Calculations on Ga2Al2In3P7 (Imm2) with DFT-PBEsol yield a static permittivity of 12.6.
With EAM (force field), we obtain for WNi$_{4}$ (R$\bar{3}$m) an elastic constant C11 of 187.5 GPa, an elastic constant C12 of 93.49 GPa, an elastic constant C13 of 69.16 GPa, an elastic constant C33 of 271.7 GPa and an elastic constant C44 of 37.47 GPa.
Calculations on Tl2SrPb2Se4 (C2/m) (on the lattice of Cs2SrPb2Se4) with DFT-r2SCAN (remark: without LO-TO splitting) yield a top optical phonon of 165 cm⁻¹.
With vdW-DF3-opt2, we obtain for SrNiGe$_{3}$ (I4mm) a volume of 18.9 Å³ per atom.
Calculations on HfV2S6 (P-31m) with DFT-r2SCAN yield a net moment of 0.22 μB per atom.
Calculations on Sc$_{3}$GaSe$_{4}$Te$_{2}$ (C2) with DFT-r2SCAN yield a calculated band gap of 0.34 eV.
Calculations on Mg4Pt2GaGe (P-6m2) with WC yield a density of states within about 0.2 eV of the Fermi level of 0.163 states/eV per atom.
Calculations on YRuPO (P4/nmm) with DFT-PBEsol yield an elastic constant C33 of 135.5 GPa, an elastic constant C44 of 32.61 GPa, a Poisson's ratio (Hill average) of 0.312, a longitudinal speed of sound in a polycrystal of 5.474 km/s, a transverse speed of sound in a polycrystal of 2.863 km/s and an elastic Debye temperature of 385.2 K.
Calculations on ScCuOS (P4/nmm) with SCAN+rVV10 yield a calculated smallest direct gap of 1.925 eV.
Calculations on Ti$_{2}$SnN (R3m) with PET-OMat-S (machine-learned potential) yield an elastic constant C44 of 83.23 GPa, a Poisson's ratio (Hill average) of 0.282, a longitudinal speed of sound in a polycrystal of 6.074 km/s, a transverse speed of sound in a polycrystal of 3.344 km/s and an elastic Debye temperature of 455.3 K.
Calculations on ScGaAlN3 (Imm2) (at 2.5 GPa) with DFT-PBEsol yield a lowest optical phonon at the zone centre (negative if imaginary) of 167.4 cm⁻¹, a mean lattice thermal conductivity at 300 K of 9.442 W/(m K) and a mean lattice thermal conductivity at 300 K with a single isotope of each element of 9.464 W/(m K).
Calculations on CaCuO2 (P4/mmm) (+1.6% biaxial strain in the (110) plane) with DFT-PBEsol yield a volume of 11.8 Å³ per atom.